{"compound": "rearranged model of OH-containing a-SiO2 with HCl adsorbed at an areal density of 0.7 nm⁻²", "system": "1.45 nm² slab cell", "method": "r²SCAN+rVV10", "remark": "a rebuilt layer, which a real surface needn't reach; from a provisional projection; one patch of a glass that a learned potential made", "Cl-Si ICOHP (avg.), added Cl attached to 1 Si [eV]": -7.88, "⟨ICOBI⟩(Cl–Si), added Cl, CN_Si = 1": 0.87}
{"compound": "4H-SiC(000-1), with one H on each top C atom, after adsorbing 1.0 HCl per nm²", "system": "0.98 nm² cell", "method": "r²SCAN+rVV10", "remark": "a rebuilt layer, which a real surface needn't reach; from a provisional projection; on the hexagonally stacked one of this polytype's two terraces", "Cl-Si ICOHP (avg.), added Cl attached to 1 Si [eV]": -6.73, "⟨ICOBI⟩(Cl–Si), added Cl, CN_Si = 1": 0.79}